Calculated properties

At the PET-MAD-S 1.6 (machine-learned potential) level, a neutral gallium vacancy (VGa) in LiAg₂Ga in No. 225 (relative to the pure elements, supercell of 32 atoms) shows a ΔE_f of 1.28 eV.

At the HSE06@PBE level, cubic SrF₂(111) (slab thickness = 16.9 Å) shows a theoretical minimum vertical band gap of 8.436 eV.